Computed values

- Ca<sub>2</sub>Mo<sub>2</sub>C<sub>3</sub> (C2/m): DFT (PBEsol) total magnetic moment per atom 0.00 μB per atom
- Rb<sub>3</sub>Zn<sub>4</sub>As<sub>4</sub>I (P4/mmm): r2SCAN meta-GGA total magnetic moment per atom 0.00 μB per atom
- Hg<sub>2</sub>CdTe<sub>2</sub>S (Cmc2<sub>1</sub>): r²SCAN+rVV10 total magnetic moment per atom 0.00 μB per atom
- Ca3AlSb3 (Pnma): r²SCAN+rVV10 total magnetic moment per atom 0.00 μB per atom
- Ni<sub>2</sub>AlTe (P4/nmm): r²SCAN+rVV10 (remark: the magnetic order is undecided) total magnetic moment per atom 0.04 μB per atom
- thallium(I) tungstate (Pnma): r2SCAN meta-GGA total magnetic moment per atom 0.00 μB per atom
- Mg<sub>2</sub>RhIrIn<sub>2</sub> (P4<sub>2</sub>/nnm): DFT-LDA total magnetic moment per atom 0.00 μB per atom
- Rh3B2 (R-3c): r2SCAN meta-GGA total magnetic moment per atom 0.00 μB per atom
- MgIn<sub>3</sub>ON<sub>3</sub> (Pmc2<sub>1</sub>): r²SCAN+rVV10 total magnetic moment per atom 0.00 μB per atom
- ZnAlNOF<sub>6</sub> (Pnma): r2SCAN meta-GGA total magnetic moment per atom 0.00 μB per atom
- Sn<sub>3</sub>SbTe<sub>2</sub> (P-3m1): r²SCAN+rVV10 total magnetic moment per atom 0.00 μB per atom
- YRhTe (F-43m): r²SCAN+rVV10 total magnetic moment per atom 0.00 μB per atom
- HgTaSeS (Pc): r²SCAN+rVV10 total magnetic moment per atom 0.00 μB per atom
- Cd2(CN2)S (P-4m2): HSE06 hybrid DFT total magnetic moment per atom 0.00 μB per atom
- MgHf9Ga2Sb4 (I-42m): r²SCAN+rVV10 total magnetic moment per atom 0.00 μB per atom
- Sn<sub>5</sub>Bi<sub>6</sub> (R-3m): r2SCAN meta-GGA total magnetic moment per atom 0.00 μB per atom
- Rb<sub>2</sub>TlP<sub>7</sub> (P1): r²SCAN+rVV10 total magnetic moment per atom 0.00 μB per atom
- ordered K<sub>0.75</sub>Na<sub>0.25</sub>TaO<sub>3</sub> (Im-3m): r2SCAN meta-GGA total magnetic moment per atom 0.00 μB per atom
- half-Heusler FeTiTe: r2SCAN meta-GGA total magnetic moment per atom 0.00 μB per atom
- LiTiOF (Pc): r2SCAN meta-GGA total magnetic moment per atom 0.00 μB per atom
- La<sub>3</sub>Ag<sub>3</sub>Bi<sub>4</sub> (I-43d): r²SCAN+rVV10 total magnetic moment per atom 0.00 μB per atom
- HfSe<sub>4</sub> (P2<sub>1</sub>/m): rev-vdW-DF2 total magnetic moment per atom 0.00 μB per atom
- Al<sub>8</sub>C<sub>5</sub>S<sub>2</sub> (P-3m1): HSE06 hybrid DFT total magnetic moment per atom 0.00 μB per atom
- TcRuB<sub>4</sub> (Pmmn): r2SCAN meta-GGA total magnetic moment per atom 0.00 μB per atom
- GdMnNi<sub>2</sub>Cu<sub>2</sub> (Cmmm): r2SCAN meta-GGA total magnetic moment per atom 0.55 μB per atom
- vanadium(V) oxide (P4): r²SCAN+rVV10 total magnetic moment per atom 0.00 μB per atom
- LiBa3Ta2O5(BO3)2F (Amm2): r2SCAN meta-GGA total magnetic moment per atom 0.00 μB per atom
- zinc tantalate (P4<sub>2</sub>2<sub>1</sub>2): r²SCANh total magnetic moment per atom 0.00 μB per atom
- In(TeO<sub>3</sub>)Br (Pnma): r²SCAN+rVV10 total magnetic moment per atom 0.00 μB per atom
- Ag<sub>3</sub>NOF<sub>8</sub> (P4/n): r²SCAN+rVV10 total magnetic moment per atom 0.00 μB per atom
- SrLa<sub>2</sub>MoO<sub>6</sub> (P2<sub>1</sub>/c): r²SCAN+U total magnetic moment per atom 0.00 μB per atom
- BeSi2B2 (Pnma): r2SCAN meta-GGA total magnetic moment per atom 0.00 μB per atom